{"formula": "monoclinic TlFeS2", "sg": "C2/m", "xc": "DFT (r2SCAN)", "E_f [eV/atom]": -0.58}
{"formula": "tetragonal ordered Pb2Hf0.5Ti0.5O4", "sg": "P-4b2", "xc": "hybrid DFT (HSE06)", "E_f [eV/atom]": -2.07}
{"formula": "tetragonal Pd2Cu11Zn7", "sg": "P4/mmm", "xc": "DFT (r2SCAN)", "E_f [eV/atom]": -0.17}
{"formula": "orthorhombic Mn3As", "sg": "Cmcm", "xc": "DFT (r2SCAN)", "E_f [eV/atom]": -0.28}
{"formula": "tetragonal Zn2AsI", "sg": "I-42d", "xc": "DFT (r2SCAN)", "E_f [eV/atom]": -0.41}
{"formula": "rhombohedral ordered Cs0.5K0.5Ti2V3O12", "sg": "R-3", "xc": "r2SCAN+U", "E_f [eV/atom]": -2.69}
{"formula": "CuPdO2", "sg": "P42/mmc", "xc": "r2SCAN+U", "E_f [eV/atom]": -0.75}
{"formula": "cubic ThMgRh2", "sg": "Fm-3m", "xc": "r2SCAN+rVV10", "E_f [eV/atom]": -0.68}
{"formula": "monoclinic TiO2", "sg": "C2/m", "experiment": "TiO2 (tetragonal (γ)): formation enthalpy -944 kJ/mol (298 K)", "xc": "DFT (r2SCAN)", "E_f [eV/atom]": -3.30}
{"formula": "cubic FeCo2Be", "sg": "Fm-3m", "xc": "DFT (r2SCAN)", "E_f [eV/atom]": -0.15}
{"formula": "tetragonal Na2Si3B12", "sg": "P42/mmc", "xc": "r2SCAN+rVV10", "E_f [eV/atom]": 0.11}
{"formula": "tetragonal PdPbBi", "sg": "I4mm", "xc": "DFT (r2SCAN)", "E_f [eV/atom]": -0.19}
{"formula": "CsNi3ScHf2Te6", "sg": "P31m", "xc": "DFT (r2SCAN)", "E_f [eV/atom]": -0.97}
{"formula": "tetragonal CrB", "sg": "I41/amd", "experiment": "CrB (orthorhombic, Cmcm): formation enthalpy -0.391 eV/atom", "xc": "DFT-PBEsol", "E_f [eV/atom]": -0.59}
{"formula": "InSb", "experiment": "formation enthalpy -7.44 kcal/mol (298 K)", "xc": "hybrid DFT (HSE06)", "E_f [eV/atom]": -0.23}
{"formula": "monoclinic K23Bi9O24", "sg": "Cm", "xc": "r2SCAN+rVV10", "E_f [eV/atom]": -1.52}
{"formula": "monoclinic BiWO4F", "sg": "P21/c", "xc": "r2SCAN+rVV10", "E_f [eV/atom]": -2.17}
{"formula": "orthorhombic Ta10Ga5GeC2", "sg": "Pmma", "xc": "DFT (r2SCAN)", "E_f [eV/atom]": -0.47}
{"formula": "monoclinic TiVO4", "sg": "Pc", "xc": "r2SCAN+U", "E_f [eV/atom]": -2.86}
{"formula": "cubic Cd6Sn5As12", "sg": "I-43m", "xc": "r2SCAN+rVV10", "E_f [eV/atom]": 0.03}
{"formula": "tetragonal LaIrAs", "sg": "I41md", "xc": "DFT (r2SCAN)", "E_f [eV/atom]": -1.18}
{"formula": "Na2N", "sg": "Fmmm", "xc": "rev-vdW-DF2", "E_f [eV/atom]": 0.01}
{"formula": "orthorhombic Ba2SrAu2Al2O5", "sg": "I212121", "xc": "DFT (r2SCAN)", "E_f [eV/atom]": -2.55}
{"formula": "triclinic ordered Sn0.5Si0.5O2", "sg": "P-1", "xc": "DFT (r2SCAN)", "E_f [eV/atom]": -2.35}